crystal, space group, system, method, remark, result
Mn2Ni5Ga, I4/mmm, -, r2SCAN + SOC, -, "orbital moments (spins along c, Mn) 0.013 μB; orbital moments (spins along a, Mn) 0.015 μB"
ZrRu2Zn, P4/mmm, -, r2SCAN + SOC, -, magnetic anisotropy constant -0.16 MJ/m³; magnetic anisotropy energy -0.030 meV per magnetic atom
MoPd5Au2, No. 139, -, r2SCAN, -, field gradient Vzz (Au) 1.96 ×10²¹ V/m²; field gradient's asymmetry (Au) 0.16
Ba2Mn(OH)6, No. 14, -, r2SCAN + SOC, -, "orbital moments (spins along b, Mn) 0.002 μB; orbital moments (spins along [−0.23 0 1], Mn) 0.002 μB"
TiMoNi14, P4/mmm, -, r2SCAN, -, resistivity times mean free path along worst axis 31.3 ×10⁻¹⁶ Ω m²; spin polarisation of current 21 %
Rb2PaSnSe4, P2/m, -, r2SCAN+rVV10, -, net moment 0.00 μB per atom
F-43m ZnTe(111)B on R-3m GeSb2Te4(0001), -, -, r2SCAN+rVV10 with HSE06 band edges, this method missed its lab check, valence offset (film less substrate) 0.22 eV; conduction offset (film less substrate) 2.13 eV
ordered PbZr0.2Ti0.8O3, No. 35, "Pb antisite on the Zr site (Pb_Zr), defect formation energy minimized over growth conditions", r2SCAN with HSE06 band edges, -, formation energy with Fermi level at valence band top (charge 0) 0.81 eV
MoCo2Ru, No. 123, -, r2SCAN + SOC, -, magnetic anisotropy constant 0.34 MJ/m³; magnetic anisotropy energy 0.053 meV per magnetic atom
HfFe2SiC, No. 63, -, r2SCAN + SOC, -, magnetic anisotropy constant 0.89 MJ/m³; magnetic anisotropy energy 0.17 meV per magnetic atom
Ba4MgSi2N6, No. 70, "K at the Ba position (K_Ba), 16g position, fractional coordinates 0.12, 0.12, 0.47, growth environment where the defect forms most readily", r2SCAN with HSE06 band edges, -, formation energy with Fermi level in mid gap 1.06 eV
CrPdAl2, No. 123, -, r2SCAN + SOC, -, "orbital moments (spins along c, Cr) -0.002 μB; orbital moments (spins along a, Cr) -0.008 μB"
BaIr3Ge2, No. 191, -, r2SCAN, -, field gradient Vzz (Ir) 5.82 ×10²¹ V/m²; field gradient's asymmetry (Ir) 0.32
CsPbTa6Cl18, No. 163, -, r2SCAN, -, net moment 0.00 μB per atom
CrGeSe3, No. 148, -, r2SCAN + SOC, -, "orbital moments (spins along c, Cr) -0.008 μB; orbital moments (spins along a, Cr) 0.005 μB; orbital moments (spins along a, Se) 0.004 μB"
Sr5P3, No. 193, -, r2SCAN+rVV10, -, energy above hull 0.0 meV/atom; cohesive energy 3.76 eV/atom